Calculated properties

* Pca2₁ Hf<sub>0.5</sub>Zr<sub>0.5</sub>O<sub>2</sub> with 6.25% Pr on cation sites, compensated by vacancies on 1.56% of O sites, stress-free, one quasi-random Hf15Zr15Pr2O63 cell: r²SCAN+rVV10 average QTAIM atomic charge of Pr 2.21 e, average QTAIM atomic charge of Hf 2.73 e, average QTAIM atomic charge of Zr 2.68 e, average QTAIM atomic charge of O -1.36 e
* HfO<sub>2</sub> (Pbcn, SG 60) with praseodymium at 6.25% of cation sites, charge neutrality being kept by oxygen vacancies at 1.56% of oxygen sites, stress-free, one quasi-random Hf30Pr2O63 cell: r²SCAN+rVV10 average QTAIM atomic charge of Pr 2.23 e, average QTAIM atomic charge of Hf 2.73 e, average QTAIM atomic charge of O -1.37 e